HCOOH* fragmentation step giving HCO* + OH* on an Rh(100) slab; harmonic transition-state theory on rev-vdW-DF2 (remark: this method missed its lab check on barriers); log10 of the forward rate constant in s⁻¹ (200 °C): 8.7; log10 of the forward rate constant in s⁻¹ (300 °C): 9.2; log10 of the forward rate constant in s⁻¹ (400 °C): 9.5; log10 of the backward rate constant in s⁻¹ (300 °C, per site at unit coverages): 3.7; log10 of the reaction probability per collision from the gas (300 °C): -0.5
the reaction RuCl2(CO)3* → RuCl(CO)3* + Cl* on Ru(0001) precovered with 3.9 Cl per nm², 1.02 nm² cell; harmonic transition-state theory on r²SCAN+rVV10//rev-vdW-DF2 (remark: the same calculation in rev-vdW-DF2 missed its lab check on clean surfaces' barriers; the layer rearranges into a higher form than its reference, and a lower one may exist; may be too fast, as any rise to the separated fragments isn't counted); log10 of the forward rate constant in s⁻¹ (200 °C): 9.9; log10 of the forward rate constant in s⁻¹ (300 °C): 10.2; log10 of the forward rate constant in s⁻¹ (400 °C): 10.5
MoO₂F₂(ads) → MoO₂F(ads) + F(ads) on Mo(110) at a B precoverage of 23.2 nm⁻², periodic surface cell of 1.12 square nanometres; harmonic transition-state theory on RPBE//rev-vdW-DF2 (remark: the barrier may be far too high, as the path may not begin at the reactant's lowest pose; the barrier may be far too high, as the top wasn't joined to the reactant; no saddle, as the path falls straight to the products; may be too fast, as any rise to the separated fragments isn't counted); log10 of the forward rate constant in s⁻¹ (200 °C): 7.8; log10 of the forward rate constant in s⁻¹ (300 °C): 8.6; log10 of the forward rate constant in s⁻¹ (400 °C): 9.2; log10 of the reaction probability per collision from the gas (300 °C): -3.4
reaction Ir(EtCp)(chd)* → Ir(chd)* + (EtCp)* on Ir(111) precovered with 3.7 NH per nm², 1.61 nm² cell, chd: 1,3-cyclohexadiene; harmonic transition-state theory on r²SCAN+rVV10//rev-vdW-DF2 (remark: the same calculation in rev-vdW-DF2 missed its lab check on clean surfaces' barriers; the layer has a lower arrangement that the search missed; the search may have missed a lower arrangement of the layer; DFT didn't follow the whole path; the saddle is mainly another motion than the bond's breaking; may be too fast, as any rise to the separated fragments isn't counted); log10 of the forward rate constant in s⁻¹ (200 °C): 4.1; log10 of the forward rate constant in s⁻¹ (300 °C): 5.4; log10 of the forward rate constant in s⁻¹ (400 °C): 6.4
CH₃N(CH₃)CH₂CH₂NCH₃(a) → CH₃N(CH₃)CH₂CH₂NCH₂(a) + H(a) on the Al-terminated (100) face of NiAl; harmonic transition-state theory on optB88-vdW//rev-vdW-DF2 (remark: the same calculation in rev-vdW-DF2 missed its lab check on barriers; the barrier may be too low, as DFT didn't follow the whole path); log10 of the forward rate constant in s⁻¹ (200 °C): 4.7; log10 of the forward rate constant in s⁻¹ (300 °C): 6.2; log10 of the forward rate constant in s⁻¹ (400 °C): 7.2; log10 of the backward rate constant in s⁻¹ (300 °C, per site at unit coverages): 0.6